Calculations on the Mo primary knock-on atom (PKA) in MoS2 (2H polytype, bonded to 6 S, 150-atom cell at 0 K, at r2SCAN+rVV10's lattice, kicked about 3° off [-1010], 38° from pointing at a bonded neighbour, on a line that passes 1.5 Å from the S atom 1.9 Å ahead, one trajectory after a recoil of 42.8 eV) with HSE06 on r2SCAN geometries (remark: not checked against measurements) yield a trajectory maximum of E_pot − E_pot(perfect crystal) of 35.25 eV.
With PBEsol on r2SCAN geometries, we obtain for the Si primary knock-on atom (PKA) in Si2N2O (sinoite structure, axes c < b < a, bonded to 3 N and 1 O, 200-atom cell at 0 K, kicked about 3° off the line of one of its bonds, towards that neighbour, 3° from pointing at a bonded neighbour, 97° from the c axis, on a line that passes 0.1 Å from the O atom 1.6 Å ahead, one trajectory after a recoil of 32.6 eV) (remark: not checked against measurements) a trajectory maximum of E_pot − E_pot(perfect crystal) of 23.33 eV.
Calculations on the W primary knock-on atom (PKA) in WS2 (2H polytype, bonded to 6 S, 150-atom cell at 0 K, at r2SCAN+rVV10's lattice, kicked about 3° off [-1010], 38° from pointing at a bonded neighbour, on a line that passes 1.5 Å from the S atom 1.9 Å ahead, one trajectory after a recoil of 32.6 eV) with r²SCAN (remark: not checked against measurements; may be off, as a trajectory didn't conserve energy well) yield a trajectory maximum of E_pot − E_pot(perfect crystal) of 27.09 eV.
With HSE06 on r2SCAN geometries, we obtain for a recoiling Se atom in WSe2 (2H polytype, bonded to 3 W, 150-atom cell at 0 K, at r2SCAN+rVV10's lattice, kicked along [-1 0.24 0.76 0.03], 38° from pointing at a bonded neighbour, on a line that passes 1.0 Å from the Se atom 3.1 Å ahead, one trajectory after a recoil of 27.1 eV) (remark: not checked against measurements) a trajectory maximum of E_pot − E_pot(perfect crystal) of 21.03 eV.
With r2SCAN molecular dynamics, we obtain for a recoiling F atom in AlF3 (α-AlF3 structure, bonded to 2 Al, 176-atom cell at 0 K, kicked about 3° off [0001], 54° from pointing at a bonded neighbour, on a line that passes 0.8 Å from the F atom 4.1 Å ahead, one trajectory after a recoil of 15.7 eV) a potential energy increase ΔU with respect to the ideal lattice after 2.67 fs of 0.67 eV, a potential energy increase ΔU with respect to the ideal lattice after 4.46 fs of 1.75 eV, a potential energy increase ΔU with respect to the ideal lattice after 6.27 fs of 3.09 eV, a potential energy increase ΔU with respect to the ideal lattice after 9.11 fs of 4.99 eV, a potential energy increase ΔU with respect to the ideal lattice after 13.31 fs of 6.67 eV and a potential energy increase ΔU with respect to the ideal lattice after 21.01 fs of 8.09 eV.
With r2SCAN molecular dynamics, we obtain for the Ga primary knock-on atom (PKA) in cubic GaSb [F-43m] (bonded to 4 Sb, 144-atom cell at 0 K, kicked about 3° off [-1-1-1], 68° from pointing at a bonded neighbour, on a line that passes 2.3 Å from the Sb atom 4.5 Å ahead, one trajectory after a recoil of 6.31 eV) a potential energy increase ΔU with respect to the ideal lattice after 58.81 fs of 2.99 eV, a potential energy increase ΔU with respect to the ideal lattice after 88.66 fs of 4.18 eV, a potential energy increase ΔU with respect to the ideal lattice after 132.8 fs of 5.04 eV, a potential energy increase ΔU with respect to the ideal lattice after 192.8 fs of 5.14 eV, a potential energy increase ΔU with respect to the ideal lattice after 290.3 fs of 5.32 eV and a potential energy increase ΔU with respect to the ideal lattice after 440.3 fs of 4.71 eV.
With HSE06 on r2SCAN geometries, we obtain for a recoiling B atom in BN (hexagonal BN structure, bonded to 3 N, 192-atom cell at 0 K, at r2SCAN+rVV10's lattice, kicked along [-1 0.31 0.69 0.57], 47° from pointing at a bonded neighbour, on a line that passes 0.8 Å from the N atom 4.0 Å ahead, one trajectory after a recoil of 42.8 eV) (remark: not checked against measurements) a trajectory maximum of E_pot − E_pot(perfect crystal) of 36.24 eV.
With HSE06 on r2SCAN geometries, we obtain for the P primary knock-on atom (PKA) in cubic GaP [F-43m] (bonded to 4 Ga, 144-atom cell at 0 K, kicked about 3° off [100], 52° from pointing at a bonded neighbour, on a line that passes 1.8 Å from the Ga atom 4.2 Å ahead, one trajectory after a recoil of 13.1 eV) (remark: not checked against measurements) a trajectory maximum of E_pot − E_pot(perfect crystal) of 11.04 eV.
With PBEsol on r2SCAN geometries, we obtain for the O primary knock-on atom (PKA) in ZnGaInO4 (layered, Ga/Zn-ordered structure, axes b < a < c, bonded to 2 Ga and 2 Zn, 182-atom cell at 0 K, kicked along [0.73 1 0.09], 38° from pointing at a bonded neighbour, on a line that passes 0.5 Å from the O atom 3.2 Å ahead, one trajectory after a recoil of 15.7 eV) (remark: not checked against measurements; may be off, as a trajectory didn't conserve energy well; may depend on the k-points and the cell's size) a trajectory maximum of E_pot − E_pot(perfect crystal) of 10.56 eV.